Computed values

According to DFT-PBE, Sn$_{2}$Si$_{3}$GeC$_{4}$ (No. 156) (remark: doubtful: the cell and its end members may not have kept one structure) has a formation energy referenced to the P3m1 phases of Sn$_{2}$Si$_{3}$C$_{5}$ and Sn$_{2}$Si$_{3}$Ge$_{5}$ of 3.392 meV/atom.